Calculated properties

AlSb (F-43m), shear displacement of 1/2[1-10] across the (110) slip plane / HSE06 on r2SCAN geometries (remark: not checked against measurements) / γ_usf, relaxed parallel as well as perpendicular to the slip plane 1195 mJ/m²
TiAl (P4/mmm), shear displacement of 1/6[11-2] across the (111) slip plane / r2SCAN (remark: not checked against measurements; a lower, probably false magnetic state was set aside) / γ_usf with in-plane atomic positions held fixed and relaxation along the plane normal 361 mJ/m² / normalised shear displacement at the peak of the γ-line, out-of-plane relaxation only 0.64 / GSFE at full slip (normal relaxation only) 210 mJ/m²